Simulation summary

amorphous SiO2 (OH/Si = 1/6, modeled as Si36O75H6), reaction Si-OH + H2O → Si-OH + H2O of one molecule with one Si-OH bond, at one 1.62 Å bond picked as typical, with the attacked Si bonded to 4 O, and the leaving O to 1 H and 1 Si at an angle of 118° to the bond, with the molecule beside it, before it reacts
functional: r²SCAN+rVV10
remark: the glass is a bond-switching model
leaving-group distance d(Si–O_lg) at the attacked Si: 1.64 Å
distance between the attacked Si and the O of the molecule: 3.43 Å
distance d(O–H) between the molecule's O and the H being transferred: 0.98 Å
distance between the leaving O and the transferred H: 1.77 Å

amorphous silicon oxycarbide with 9% C and no H (modelled as Si42C10O64), reaction Si-O + H2 → Si-H + H-O of one molecule with one Si-O bond, at one 1.61 Å bond picked as typical, with the attacked Si bonded to 4 O, and the leaving O to 2 Si at an angle of 121° to the bond, in the product
functional: r²SCAN+rVV10
remark: the glass is a bond-switching model; the attacked bond doesn't fully break
leaving-group distance d(Si–O_lg) at the attacked Si: 1.91 Å
r(Si_attacked–H_mol) for the molecule's attacking atom: 1.48 Å
H(attacking)–H(transferred) distance: 2.12 Å
distance between the leaving O and the transferred H: 0.98 Å

CaMgSi2O6 in the amorphous state, reaction Si-O + H2O → Si-OH + H-O of one molecule with one Si-O bond, at one 1.59 Å bond picked as typical, with the attacked Si bonded to 4 O, and the leaving O to 1 Si and 2 Ca at angles of 129° and 130° to the bond, in the product
functional: r²SCAN+rVV10
remark: a learned potential made the glass; other bonds change too; the attacked bond doesn't fully break
leaving-group distance d(Si–O_lg) at the attacked Si: 1.71 Å
distance between the attacked Si and the O of the molecule: 1.79 Å
distance d(O–H) between the molecule's O and the H being transferred: 2.46 Å
distance between the leaving O and the transferred H: 0.99 Å

bridged organosilica glass (SiCOH) with 25% CH2 and 75% O bridges (simulated as Si32C16O48H32), reaction Si-O + H2O → Si-OH + H-O of one molecule with one Si-O bond, at one 1.62 Å bond picked for a low product, with the attacked Si bonded to 4 O, and the leaving O to 2 Si at an angle of 162° to the bond, in the product
functional: r²SCAN+rVV10
remark: the glass is a bond-switching model
leaving-group distance d(Si–O_lg) at the attacked Si: 3.31 Å
distance between the attacked Si and the O of the molecule: 1.61 Å
distance d(O–H) between the molecule's O and the H being transferred: 3.18 Å
distance between the leaving O and the transferred H: 0.97 Å

SiO2 in the amorphous state, reaction Si-O + H2S → Si-SH + H-O of one molecule with one Si-O bond, at one 1.64 Å bond picked for a low product, with the attacked Si bonded to 4 O, and the leaving O to 2 Si at an angle of 128° to the bond, with the molecule beside it, before it reacts
functional: r²SCAN+rVV10
remark: a learned potential made the glass
leaving-group distance d(Si–O_lg) at the attacked Si: 1.64 Å
distance between the attacked Si and the S of the molecule: 4.49 Å
distance d(S–H) between the molecule's S and the H being transferred: 1.34 Å
distance between the leaving O and the transferred H: 2.33 Å

fluorosilicate glass (SiOF) with 7% F (modelled as Si36F8O68), reaction Si-O + HF → Si-F + H-O of one molecule with one Si-O bond, at one 1.63 Å bond picked as typical, with the attacked Si bonded to 4 O, and the leaving O to 2 Si at an angle of 130° to the bond, in the product
functional: r²SCAN+rVV10
remark: the glass is a bond-switching model
leaving-group distance d(Si–O_lg) at the attacked Si: 2.89 Å
distance between the attacked Si and the F of the molecule: 1.59 Å
distance d(F–H) between the molecule's F and the H being transferred: 2.66 Å
distance between the leaving O and the transferred H: 0.97 Å

Zn2SiO4 in the amorphous state, reaction Si-O + H2O → Si-OH + H-O of one molecule with one Si-O bond, at one 1.62 Å bond picked for a low transition state, with the attacked Si bonded to 4 O, and the leaving O to 1 Si and 2 Zn at angles of 95° and 142° to the bond, at the transition state
functional: r²SCAN+rVV10
remark: a learned potential made the glass; other bonds change too; the attacked bond doesn't fully break
leaving-group distance d(Si–O_lg) at the attacked Si: 1.69 Å
distance between the attacked Si and the O of the molecule: 2.24 Å
distance d(O–H) between the molecule's O and the H being transferred: 1.59 Å
distance between the leaving O and the transferred H: 1.01 Å

organosilicate glass (SiCOH) with one methyl group to each Si (modelled as Si22C22O33H66), reaction Si-O + HBr → Si-Br + H-O of one molecule with one Si-O bond, at one 1.63 Å bond picked as typical, with the attacked Si bonded to 3 O and 1 C, and the leaving O to 2 Si at an angle of 133° to the bond, at the transition state
functional: r²SCAN+rVV10
remark: the glass is a bond-switching model
leaving-group distance d(Si–O_lg) at the attacked Si: 1.89 Å
distance between the attacked Si and the Br of the molecule: 2.65 Å
distance d(Br–H) between the molecule's Br and the H being transferred: 2.10 Å
distance between the leaving O and the transferred H: 1.00 Å

Si2N2O in the amorphous state, reaction Si-O + HCl → Si-Cl + H-O of one molecule with one Si-O bond, representative site, bond length 1.64 Å, first shell of attacked Si: 1 O + 3 N, first shell of leaving O: 2 Si at 126° to the bond, transition-state value
functional: r²SCAN+rVV10
remark: a learned potential made the glass
leaving-group distance d(Si–O_lg) at the attacked Si: 2.19 Å
distance between the attacked Si and the Cl of the molecule: 2.24 Å
distance d(Cl–H) between the molecule's Cl and the H being transferred: 2.39 Å
distance between the leaving O and the transferred H: 0.97 Å

B/P co-doped amorphous silica (3 B and 2 P per 14 Si, Si28B6P4O75 supercell), reaction Si-O + H2O → Si-OH + H-O of one molecule with one Si-O bond, product state for one 1.62 Å Si–O bond chosen for a low-energy transition state, attacked Si bonded to 4 O, leaving O bonded to 2 Si with a bond angle of 144°
functional: r²SCAN+rVV10
remark: the glass is a bond-switching model
leaving-group distance d(Si–O_lg) at the attacked Si: 3.28 Å
distance between the attacked Si and the O of the molecule: 1.61 Å
distance d(O–H) between the molecule's O and the H being transferred: 3.47 Å
distance between the leaving O and the transferred H: 0.98 Å

Al2SiO5 in the amorphous state, reaction Si-O + HF → Si-F + H-O of one molecule with one Si-O bond, at one 1.57 Å bond picked for a low transition state, with the attacked Si bonded to 4 O, and the leaving O to 1 Si and 1 Al at an angle of 121° to the bond, in the product
functional: r²SCAN+rVV10
remark: a learned potential made the glass; other bonds change too; the attacked bond doesn't fully break
leaving-group distance d(Si–O_lg) at the attacked Si: 1.77 Å
distance between the attacked Si and the F of the molecule: 1.77 Å
distance d(F–H) between the molecule's F and the H being transferred: 2.43 Å
distance between the leaving O and the transferred H: 0.97 Å

carbon-doped oxide (SiCOH) with two CH3 for every three Si (amorphous Si27C18O45H54 model), reaction Si-O + H2O → Si-OH + H-O of one molecule with one Si-O bond, selected typical bond: 1.63 Å, target Si coordination: 3 O and 1 C, leaving O coordination: 2 Si, bond angle at that O: 145°, reported for the reaction's final state
functional: r²SCAN+rVV10
remark: the glass is a bond-switching model
leaving-group distance d(Si–O_lg) at the attacked Si: 3.02 Å
distance between the attacked Si and the O of the molecule: 1.63 Å
distance d(O–H) between the molecule's O and the H being transferred: 2.90 Å
distance between the leaving O and the transferred H: 0.97 Å

amorphous Si4O5N2, reaction Si-O + NH3 → Si-NH2 + H-O of one molecule with one Si-O bond, at one 1.61 Å bond picked as typical, with the attacked Si bonded to 3 O and 1 N, and the leaving O to 2 Si at an angle of 131° to the bond, in the product
functional: r²SCAN+rVV10
remark: a learned potential made the glass; the attacked bond doesn't fully break
leaving-group distance d(Si–O_lg) at the attacked Si: 1.94 Å
distance between the attacked Si and the N of the molecule: 1.69 Å
distance d(N–H) between the molecule's N and the H being transferred: 2.52 Å
distance between the leaving O and the transferred H: 0.97 Å

carbon-doped oxide (SiCOH) with one CH3 for every three Si (amorphous Si30C10O55H30 model), reaction Si-O + NH3 → Si-NH2 + H-O of one molecule with one Si-O bond, product state for one 1.63 Å Si–O bond chosen for a low-energy transition state, attacked Si bonded to 4 O, leaving O bonded to 2 Si with a bond angle of 126°
functional: r²SCAN+rVV10
remark: the glass is a bond-switching model
leaving-group distance d(Si–O_lg) at the attacked Si: 2.83 Å
distance between the attacked Si and the N of the molecule: 1.73 Å
distance d(N–H) between the molecule's N and the H being transferred: 1.58 Å
distance between the leaving O and the transferred H: 1.01 Å

a-SiOₓ (x = 1.75, Si40O70 model), reaction Si-O + NH3 → Si-NH2 + H-O of one molecule with one Si-O bond, in the final state of the reaction at Si in 4-fold O coordination, cleaving a typical 1.61 Å bond to O that linked 2 Si at an angle of 142°
functional: r²SCAN+rVV10
remark: the glass is a bond-switching model
leaving-group distance d(Si–O_lg) at the attacked Si: 3.02 Å
distance between the attacked Si and the N of the molecule: 1.69 Å
distance d(N–H) between the molecule's N and the H being transferred: 2.78 Å
distance between the leaving O and the transferred H: 0.97 Å

phosphosilicate glass with one P to eight Si (modelled as Si32P4O74), reaction Si-O + HF → Si-F + H-O of one molecule with one Si-O bond, at one 1.61 Å bond picked as typical, with the attacked Si bonded to 4 O, and the leaving O to 2 Si at an angle of 162° to the bond, with the molecule beside it, before it reacts
functional: r²SCAN+rVV10
remark: the glass is a bond-switching model
leaving-group distance d(Si–O_lg) at the attacked Si: 1.61 Å
distance between the attacked Si and the F of the molecule: 3.36 Å
distance d(F–H) between the molecule's F and the H being transferred: 0.97 Å
distance between the leaving O and the transferred H: 3.81 Å

a-SiOCN containing 11 at.% H (Si40O40N18C10H14 cell), reaction Si-O + H2O → Si-OH + H-O of one molecule with one Si-O bond, single representative site, Si-O length 1.62 Å, attacked Si coordination 3 O + 1 N, leaving O coordination 2 Si, Si-O-Si angle 120 deg, intact molecule beside the bond
functional: r²SCAN+rVV10
remark: the glass is a bond-switching model
leaving-group distance d(Si–O_lg) at the attacked Si: 1.62 Å
distance between the attacked Si and the O of the molecule: 6.29 Å
distance d(O–H) between the molecule's O and the H being transferred: 0.97 Å
distance between the leaving O and the transferred H: 5.27 Å

ZrSiO4 in the amorphous state, reaction Si-O + H2O → Si-OH + H-O of one molecule with one Si-O bond, at one 1.64 Å bond picked as typical, with the attacked Si bonded to 4 O, and the leaving O to 1 Si and 2 Zr at angles of 113° and 132° to the bond, with the molecule beside it, before it reacts
functional: r²SCAN+rVV10
remark: a learned potential made the glass; other bonds change too
leaving-group distance d(Si–O_lg) at the attacked Si: 1.65 Å
distance between the attacked Si and the O of the molecule: 3.48 Å
distance d(O–H) between the molecule's O and the H being transferred: 0.99 Å
distance between the leaving O and the transferred H: 4.46 Å

amorphous MgSiO3, reaction Si-O + NH3 → Si-NH2 + H-O of one molecule with one Si-O bond, at one 1.65 Å bond picked for a low transition state, with the attacked Si bonded to 4 O, and the leaving O to 1 Si and 2 Mg at angles of 93° and 113° to the bond, at the transition state
functional: r²SCAN+rVV10
remark: a learned potential made the glass; other bonds change too; the highest of 2 saddles
leaving-group distance d(Si–O_lg) at the attacked Si: 2.20 Å
distance between the attacked Si and the N of the molecule: 1.83 Å
distance d(N–H) between the molecule's N and the H being transferred: 2.19 Å
distance between the leaving O and the transferred H: 0.97 Å

Na2Si2O5 in the amorphous state, reaction Si-O + H2O → Si-OH + H-O of one molecule with one Si-O bond, at one 1.57 Å bond picked for a low transition state, with the attacked Si bonded to 4 O, and the leaving O to 1 Si and 3 Na at angles of 119°, 119° and 120° to the bond, in the product
functional: r²SCAN+rVV10
remark: a learned potential made the glass; other bonds change too; the attacked bond doesn't fully break
leaving-group distance d(Si–O_lg) at the attacked Si: 1.67 Å
distance between the attacked Si and the O of the molecule: 1.81 Å
distance d(O–H) between the molecule's O and the H being transferred: 2.16 Å
distance between the leaving O and the transferred H: 0.99 Å

a-SiOₓ (x = 1.5, Si44O66 model), reaction Si-O + HF → Si-F + H-O of one molecule with one Si-O bond, at one 1.63 Å bond picked as typical, with the attacked Si bonded to 3 O and 1 Si, and the leaving O to 2 Si at an angle of 146° to the bond, with the molecule beside it, before it reacts
functional: r²SCAN+rVV10
remark: the glass is a bond-switching model
leaving-group distance d(Si–O_lg) at the attacked Si: 1.66 Å
distance between the attacked Si and the F of the molecule: 3.70 Å
distance d(F–H) between the molecule's F and the H being transferred: 0.95 Å
distance between the leaving O and the transferred H: 1.72 Å